Calculated properties

crystal, symmetry, case, method, remark, result
TaGaBa2O6, "Fm-3m, No. 225", -, r2SCAN+D3(BJ), -, static relative permittivity 26
AuLaNaAs, "F-43m, No. 216", -, SCAN, -, atomic volume 24 Å³ per atom
CoPtCu, Imm2, -, PBEsol+DMFT, -, max. long-lived d moment (PM state) 1.525 μ_B; largest instantaneous d-shell magnetic moment 1.847 μ_B; quasiparticle mass renormalization 4.132
L12-ordered Cu3Ag, -, -, hybrid DFT (HSE06), -, bulk modulus K 114 GPa
Cs2OsO2Br4, C2/m, -, BEEF-vdW, -, electron effective mass m* 1.06 m_e
linzhiite (iron disilicide), -, under uniaxial strain of +2% in the [001] direction, DFT (LDA), without LO-TO splitting, maximum zone-center phonon frequency (no LO-TO splitting) 524 cm⁻¹
Ag2AuPdSc2, "Amm2, No. 38", -, DFT-PBEsol, -, atomic volume 18 Å³ per atom
Cd3PbSeTe3, R3m, -, DFT-PBEsol, -, atomic volume 35 Å³ per atom